Computed values

crystal; symmetry; case; functional; result; measured
rhombohedral Mn3GeO6; R3, rhombohedral; -; r2SCAN+U; total magnetic moment per atom 0.30 Bohr magnetons per atom; -
Zr6Co23; Fm-3m; -; DFT (r2SCAN); E_form -0.20 eV atom⁻¹; -
monoclinic Li2NiP2O7; P2_1, monoclinic; -; r2SCAN+U; "ρ_calc 3.06 g cm⁻³; energy above the lowest-energy combination of other phases 9 meV per atom"; -
sulvanite-type Cu3TaTe4; -; -; the RPA on a reaction (on r2SCAN's orbitals); RPA energy release (−ΔE) for the O2 uptake reaction 6.67 eV per molecule; -
tetragonal Pt2CuIn; P4/mmm, tetragonal; -; DFT (r2SCAN); "shear modulus G 68 GPa; Young's modulus 183 GPa"; -
tetragonal Fe3Co4Ga; P4/mmm, tetragonal; -; PBEsol+DMFT at 600 K with a fixed double counting, paramagnetic; "band gap of the paramagnetic state from DMFT 0.0 eV; largest equal-time local moment along one axis in DMFT 2.74 μB; largest persistent on-site moment along one axis in the paramagnetic DMFT solution 2.50 μB"; -
cubic Th3As4; I-43d, cubic; -; the RPA on the volume (on r2SCAN's orbitals); RPA atomic volume 24.96 Å³/atom; -
cubic Mg4TeS3; Pm-3m, cubic; -; hybrid DFT (HSE06); calculated band-gap energy 2.67 eV; -
tetragonal CuAlGeTe4; I-4, tetragonal; -; hybrid DFT (HSE06); calculated band-gap energy 0.78 eV; -
orthorhombic MnAl3; Cmcm, orthorhombic; (112) face; DFT (r2SCAN); workfunction 4.33 eV; -
brownmillerite Sr2In2O5; Ima2; -; GW (G₀W₀@r2SCAN); calculated band-gap energy 2.83 eV; -
KAlO2; Fd-3m; -; the RPA on formation and cohesion (on r2SCAN's orbitals); formation energy in the random phase approximation -2.79 eV atom⁻¹; KAlO2 (Pbca): formation enthalpy = -1141 kJ/mol, or -2.956 eV/atom (298 K)
monoclinic PdSeO3; P2_1/m, monoclinic; -; vdW-DF3-opt2; total magnetic moment per atom 0.00 Bohr magnetons per atom; -
HgInPSe; R3m; -; hybrid DFT (HSE06); "calculated smallest valence-to-conduction band separation at the same k-point 0.60 eV; calculated Eg (with SOC) 0.50 eV"; -
trigonal YHf2N3; P-3m1, trigonal; -; DFT (r2SCAN); E_form -1.97 eV atom⁻¹; -
schreibersite (Fe3P); -; -; DFT (r2SCAN); total magnetic moment per atom 1.74 Bohr magnetons per atom; saturation moment per atom = 1.38 μB
cubic MgCr2Se4; Fd-3m, cubic; -; r2SCAN+rVV10; bulk modulus K 74 GPa; -
monoclinic NiCrTiS4; Cm, monoclinic; double counting: fixed, bands: pbesol, kelvin: 600; PBEsol+DMFT at 600 K with a fixed double counting; percentage of magnetic-ion-derived states at the poorer edge of the DMFT gap Eg, reported as 0 if Eg is zero or set by a wide band 0.00 %; -
layered perovskite K2SrTa2O7; -; -; the RPA on formation and cohesion (on r2SCAN's orbitals); formation energy in the random phase approximation -2.983 eV atom⁻¹; -
monoclinic Sr(H2PO2)2; C2/c, monoclinic; -; DFT (r2SCAN); "shear modulus G 11 GPa; Young's modulus 28 GPa"; -
hexagonal La3MnFeSe7; P6_3, hexagonal; -; DFT (r2SCAN); "largest local moment 4.32 μB; magnetisation μ0M 0.00 T; FM stabilisation energy against the most favourable competing order -71 meV per magnetic atom"; -
monoclinic BaSc2O4; C2/c, monoclinic; -; diffusion Monte Carlo on cohesion (with LDA's fixed nodes); E_coh (DMC) 6.55 eV atom⁻¹; -
tetragonal Sr4As2O; I4/mmm, tetragonal; -; r2SCAN+rVV10; "shear modulus G 37 GPa; Young's modulus 90 GPa"; -
hexagonal CaPt2Si; P6_222, hexagonal; -; DFT (r2SCAN); "shear strain at peak stress 25 %; ideal strength τ_max for (001)[100] shear 6.11 GPa"; -
monoclinic Ba3IrO6; C2/m, monoclinic; (001) face; DFT (r2SCAN); surface energy 0.83 J/m2; -
rhombohedral Sr6Rh5O15; R32, rhombohedral; -; DFT (r2SCAN); "largest local moment 0.49 μB; magnetisation μ0M 0.00 T; FM stabilisation energy against the most favourable competing order -9 meV per magnetic atom"; -
monoclinic Ti3VMo; P2_1/m, monoclinic; -; DFT (r2SCAN); E_form -0.05 eV atom⁻¹; -
cryolite-type Na3AlH6; -; species: H2; DFT (r2SCAN); "mean reaction energy for full H2 release 0.88 eV per molecule; total mass fraction releasable as H2 5.93 %"; -
cryolite-type Na3InF6; -; -; r2SCAN+rVV10; "ρ_calc 3.83 g cm⁻³; energy above the lowest-energy combination of other phases -18 meV per atom; crystal binding energy relative to isolated atoms 4.10 eV atom⁻¹"; -
Ti3Ni3Zn2Ga; Amm2; -; DFT (r2SCAN); "shear modulus G 71 GPa; Young's modulus 184 GPa"; -
Ti5GaSb3; P63/mcm; -; DFT (r2SCAN); "ρ_calc 6.97 g cm⁻³; energy above the lowest-energy combination of other phases -36 meV per atom; crystal binding energy relative to isolated atoms 4.37 eV atom⁻¹; DOS at the Fermi level 0.53 per eV per atom"; -
triclinic Sr2FeN2; P-1, triclinic; -; DFT (r2SCAN); "shear modulus G 33 GPa; Young's modulus 87 GPa"; -